Computed values

clean ruthenium (10-10) surface, reaction Ru(EtCp)2 → Ru(EtCp)* + EtCp* (Ru(EtCp)2 = bis(ethylcyclopentadienyl)ruthenium) at a full inhibitor layer of aniline (bound by aniline → C6H6N* + ½ H2; 3.3 per nm²), lateral cell area 0.92 nm², under 10 Pa of gas | transition-state theory on r2SCAN+rVV10 (remark: not checked against measurements; crowded by its periodic images; from a constrained structure, not a true saddle; r2SCAN+rVV10's magnetism here may be an artefact; the final products' energy is unknown; the inhibitors move aside, over an unknown barrier; with estimated vibrations) | common logarithm of the net per-site reaction rate in s⁻¹ at 150 °C, competition from other reactions ignored -55.7 | common logarithm of the net per-site reaction rate in s⁻¹ at 250 °C, competition from other reactions ignored -45.3 | common logarithm of the net per-site reaction rate in s⁻¹ at 350 °C, competition from other reactions ignored -38.1
SiOCH model surface of methylated a-SiO2 (2.8 Si-CH3/nm², 1.4 OH/nm²), reaction O-[C3H9Si]* + Co(iPr-amd)2 → O-Co(iPr-amd)* + [C3H9Si]iPr-amd (Co(iPr-amd)2 = bis(N,N'-diisopropylacetamidinato)cobalt) at a full inhibitor layer of (dimethylamino)trimethylsilane (bound by SiMe3(NMe2) + H* → SiC3H9* + C2H7N; 0.7 per nm²), lateral cell area 1.45 nm², under 10 Pa of gas | transition-state theory on HSE06-D3(BJ)//r2SCAN+rVV10 (remark: not checked against measurements; one patch of a glass that a learned potential made; the slab may have a lower form; with estimated vibrations) | common logarithm of the net per-site reaction rate in s⁻¹ at 150 °C, competition from other reactions ignored -23.8 | common logarithm of the net per-site reaction rate in s⁻¹ at 250 °C, competition from other reactions ignored -20.1 | common logarithm of the net per-site reaction rate in s⁻¹ at 350 °C, competition from other reactions ignored -17.6
a-HfO2 (6.7 OH/nm²), reaction HfCl4 → HfCl3* + Cl* at a full inhibitor layer of butyltrihydroxysilane (bound by Si(nBu)(OH)3 + OH* → SiC4H11O3* + H2O; 4.2 per nm²), less one molecule per cell,, lateral cell area 1.19 nm², under 10 Pa of gas | transition-state theory on rev-vdW-DF2//r2SCAN+rVV10 (remark: not checked against measurements; from a constrained structure, not a true saddle; one patch of a glass that a learned potential made; the inhibitors move aside, over an unknown barrier; the reference layer relaxed to a lower form; the top may be a constrained point on the way into the layer; with estimated vibrations) | base-10 logarithm of the unimolecular rate constant from the adsorbed state in s⁻¹ at 250 °C 4.8
amorphous WO3 with 4.1 OH per nm² (a model of tungsten's native oxide), carrying the product of O-H* + MoCl5 → O-MoCl4* + HCl, H2 adsorbed, 1.46 nm² cell, gas at 10 Pa | transition-state theory on r2SCAN+rVV10 (remark: not checked against measurements; one patch of a glass that a learned potential made; the precursor's own reaction is doubtful) | log10 of the equilibrium fractional coverage by the intact molecule at 250 °C, ignoring reactions -6.7
clean tungsten (110) surface, MoCl5 adsorbed on a full inhibitor layer of butylsilane (bound by SiH3(nBu) → SiC4H11* + ½ H2; 4.7 per nm²), less one molecule per cell,, lateral cell area: 1.48 nm² | rev-vdW-DF2//r2SCAN+rVV10 (remark: not checked against measurements; the adsorbed precursor is ionized, so this holds only at about one per cell; the reference layer relaxed to a lower form) | adsorption energy of the intact molecule, negative when bound -1.65 eV
clean (100)-oriented TiN surface, reaction MoCl5 → MoCl4* + Cl* at a full inhibitor layer of phenylphosphonic acid (bound by PhPO3H2 → PC6H6O3* + ½ H2; 4.5 per nm²), lateral cell area 1.78 nm², under 10 Pa of gas | transition-state theory on rev-vdW-DF2//r2SCAN+rVV10 (remark: not checked against measurements; a product has no bond to the surface, and might desorb; each molecule is taken to wait as the bound ion; from a constrained structure, not a true saddle; the top may be a constrained point on the way into the layer; with estimated vibrations) | log10 of the backward rate constant (s⁻¹) at 400 °C 1.4
bare Cu(111), reaction RuO4 → RuO4* (between the inhibitors) at a full inhibitor layer of octylphosphonic acid (bound by OctPO3H2 → PC8H18O3* + ½ H2; 5.4 per nm²), less one molecule per cell,, 1.48 nm² cell, gas at 10 Pa | transition-state theory on optB88-vdW//r2SCAN+rVV10 (remark: not checked against measurements; from a constrained structure, not a true saddle; the inhibitors move aside, over an unknown barrier; the reference layer relaxed to a lower form; the top may be a constrained point on the way into the layer; with estimated vibrations) | common logarithm of the net per-site reaction rate in s⁻¹ at 150 °C, competition from other reactions ignored 0.8 | common logarithm of the net per-site reaction rate in s⁻¹ at 250 °C, competition from other reactions ignored 0.8 | common logarithm of the net per-site reaction rate in s⁻¹ at 350 °C, competition from other reactions ignored 0.6
a-Si3N4 with 4.3 NH2/nm² and 4.3 NH/nm², tetrakis(dimethylamido)hafnium adsorbed on a full inhibitor layer of (3-aminopropyl)triethoxysilane (bound by APTES → SiC9H22NO3* + H*; 1.7 per nm²), less one molecule per cell,, lateral cell area: 1.16 nm² | rev-vdW-DF2//r2SCAN+rVV10 (remark: not checked against measurements; one patch of a glass that a learned potential made; the slab has a lower form) | adsorption energy of the intact molecule, negative when bound -0.73 eV
bare C54-TiSi2(001), reaction MoO2Cl2 → MoOCl2* + O* at a full inhibitor layer of ethanol (bound by EtOH → C2H5O* + H*; 5.1 per nm²), 1.57 nm² cell, gas at 10 Pa | transition-state theory on rev-vdW-DF2//r2SCAN+rVV10 (remark: not checked against measurements; from a constrained structure, not a true saddle; the inhibitors move aside, over an unknown barrier; the slab has a lower form; the top may be a constrained point on the way into the layer; with estimated vibrations) | Arrhenius activation energy for reaction from the adsorbed state (400 °C) 0.46 eV | base-10 logarithm of the unimolecular rate constant from the adsorbed state in s⁻¹ at 400 °C 7.3 | log10 of the backward rate constant (s⁻¹) at 400 °C 0.9 | base-10 logarithm of the per-site forward rate in s⁻¹ at 400 °C, assuming no reverse reaction -2.0
clean molybdenum (110) surface, reaction C8H17S* → C8H16 + SH* at a full inhibitor layer of 1-octanethiol (bound by OctSH → C8H17S* + ½ H2; 5.9 per nm²), lateral cell area: 1.54 nm² | transition-state theory on rev-vdW-DF2//r2SCAN+rVV10 (remark: r2SCAN+rVV10 missed its lab check on layers' densities and losses; a higher saddle may lie on the way; with estimated vibrations) | Ea(forward, 250 °C) in the Arrhenius rate law 1.84 eV | log10 of the forward rate coefficient in s⁻¹ at 250 °C -4.3 | log10 of the backward rate constant (s⁻¹) at 250 °C 9.5
hydroxylated hexagonal La2O3(0001) (10.0 OH/nm²), MoCl5 adsorbed on a full inhibitor layer of butanethiol (bound by BuSH + OH* → C4H9S* + H2O; 5.8 per nm²), less one molecule per cell,, lateral cell area: 1.20 nm² | transition-state theory on r2SCAN+rVV10 (remark: not checked against measurements; the slab has a lower form; the surface has many forms, and lower ones may exist; with estimated vibrations) | Arrhenius activation energy Ea,des for desorption of the intact molecule, T = 400 °C 0.69 eV | log10 of the desorption prefactor of the molecularly adsorbed species in s⁻¹ at 400 °C 16.5 | log10 of the molecular desorption rate constant in s⁻¹ at 250 °C 9.9 | log10 of the molecular desorption rate constant in s⁻¹ at 400 °C 11.4 | log10 of the molecular desorption rate constant in s⁻¹ at 550 °C 12.3
a-Al2O3 (7.2 OH/nm²), trimethylindium adsorbed on a full inhibitor layer of (dimethylamino)trimethylsilane (bound by SiMe3(NMe2) + H* → SiC3H9* + C2H7N; 2.7 per nm²), lateral cell area: 1.11 nm² | transition-state theory on optB88-vdW//r2SCAN+rVV10 (remark: not checked against measurements; one patch of a glass that a learned potential made; the slab has a lower form; with estimated vibrations) | Arrhenius activation energy Ea,des for desorption of the intact molecule, T = 250 °C 0.72 eV | log10 of the molecular desorption rate constant in s⁻¹ at 150 °C 7.7 | log10 of the molecular desorption rate constant in s⁻¹ at 250 °C 9.4 | log10 of the molecular desorption rate constant in s⁻¹ at 350 °C 10.5